Calculated properties

With PBEsol on r2SCAN geometries, we obtain for a Pd_Al center in AlNi [Pm-3m] (rich limits from the elemental reference phases or the onset of spontaneous vacancy formation, neglecting secondary compound phases) (remark: not checked against measurements) a solution energy (Ni-rich, Pd from bulk Pd) of -0.49 eV and a solution energy (Al-rich, Pd from bulk Pd) of 0.63 eV.

With RPBE on rescaled r2SCAN geometries, we obtain for an Oᵢ center in W [Pm-3n] (energetically preferred site, O with 5 neighboring W, referenced to O₂ gas) (remark: the same calculation in r2SCAN missed its lab check on heats of solution) a solution energy (without zero-point energy) of 0.10 eV and a solution energy (with zero-point energy from r2SCAN) of 0.16 eV.

Calculations on an Oᵢ center in Os [P6₃/mmc] (energetically preferred site, O with 4 neighboring Os, referenced to O₂ gas) with r2SCAN+rVV10 on rescaled r2SCAN geometries (remark: the same calculation in r2SCAN missed its lab check on heats of solution) yield a solution energy (without zero-point energy) of 2.48 eV and a solution energy (with zero-point energy from r2SCAN) of 2.57 eV.

Calculations on an extra Be atom in hydrogenated amorphous silicon carbonitride (SiCN:H) with 39% H (charge 0, mean over cells' lowest sites) with DD-PBE0 on r2SCAN geometries (remark: not checked against measurements; the glass is a bond-switching model) yield a solution energy (against a free Be atom) of -3.81 eV.

With HSE06 on r2SCAN geometries, we obtain for interstitial Al in a-SiCN:H with 21 at.% H (q = +3, midgap Fermi level, mean over the most stable site in each supercell) (remark: not checked against measurements; the glass is a bond-switching model; the guest binds to a flaw of the glass in some cells) a solution energy (against a free Al atom) of -2.40 eV.

With r2SCAN+rVV10 on r2SCAN geometries, we obtain for an added Ga atom in a-SiN:H (H content 20 at.%) (charge state 0, averaged over the lowest-energy site in each cell) (remark: not checked against measurements; the glass is a bond-switching model; the guest binds to a flaw of the glass in some cells) a solution energy (against bulk Ga) of 1.38 eV and a solution energy (against a free Ga atom) of -1.65 eV.

With PBEsol on r2SCAN geometries, we obtain for a Ru_Zr center in ZrC [Fm-3m] (rich limits from the elemental reference phases or the onset of spontaneous vacancy formation, neglecting secondary compound phases) (remark: not checked against measurements) a solution energy (Zr-rich, Ru from bulk Ru) of 3.28 eV and a solution energy (C-rich, Ru from bulk Ru) of 2.31 eV.

Calculations on interstitial Ru in amorphous Ta₂O₅ (q = +2, midgap Fermi level, mean over the most stable site in each supercell) with PBEsol on r2SCAN geometries (remark: not checked against measurements; a learned potential made the glass) yield a solution energy (against bulk Ru) of 1.43 eV and a solution energy (against a free Ru atom) of -6.34 eV.

Calculations on one CH4 molecule in organosilicate glass (SiCOH) with CH3/Si = 2/3 (Si₂₇C₁₈O₄₅H₅₄ model) (min.-energy site, 1 cell, d(center–nearest atom) = 2.68 Å in pristine glass, min. contact d(H···H) = 2.36 Å) with r2SCAN on r2SCAN+rVV10 geometries (remark: not checked against measurements; the glass is a bond-switching model) yield a solution energy (from the free gas, negative if bound) of -0.02 eV.

With RPBE on rescaled r2SCAN geometries, we obtain for one B atom captured by the Al monovacancy in AlOs [Pm-3m] (B with 8 Os and 6 Al neighbors, incl. vacancy formation, μ_B from B₂H₆ with H₂ released, μ_Al from pure Al) (remark: not checked against measurements) a solution energy (without zero-point energy) of 2.11 eV and a solution energy (with zero-point energy from r2SCAN) of 1.72 eV.

With optB86b-vdW on r2SCAN geometries, we obtain for a Mnᵢ center in TiSi₂ [Fddd] (remark: not checked against measurements) a solution energy (against bulk Mn) of 1.91 eV.

With RPBE on r2SCAN geometries, we obtain for Ti on Al's site in RuAl [Pm-3m] (remark: not checked against measurements) a solution energy (against bulk Ti and bulk Al) of -0.54 eV.

Calculations on interstitial In in amorphous Si₃N₄ (q = +1, midgap Fermi level, mean over the most stable site in each supercell) with DD-PBE0 on r2SCAN geometries (remark: not checked against measurements; a learned potential made the glass; the guest binds to a flaw of the glass in some cells; the glass settled further in some cells) yield a solution energy (against a free In atom) of -0.91 eV.

With DFT-r2SCAN, we obtain for interstitial Ge in amorphous Al₂O₃ (q = +3, midgap Fermi level, mean over the most stable site in each supercell) (remark: not checked against measurements; a learned potential made the glass) a solution energy (against bulk Ge) of 3.41 eV and a solution energy (against a free Ge atom) of -0.47 eV.

Calculations on a Bᵢ center in AlNi₃ [Pm-3m] (most favorable site, B 6-fold coordinated to Ni, μ_B referenced to B₂H₆ consumed and H₂ formed) with PBEsol on rescaled r2SCAN geometries (remark: not checked against measurements; run without spin, though r2SCAN would give the crystal moments) yield a solution energy (without zero-point energy) of -0.95 eV and a solution energy (with zero-point energy from r2SCAN) of -1.25 eV.

Calculations on Cu on Nb's site in Nb4N3 [I4/mmm] (the lowest of the inequivalent sites, rich limits set by the pure elements or spontaneous vacancies, ignoring other compounds) with DFT-r2SCAN (remark: not checked against measurements) yield a solution energy (Nb-rich, Cu from bulk Cu) of 2.28 eV and a solution energy (N-rich, Cu from bulk Cu) of 0.65 eV.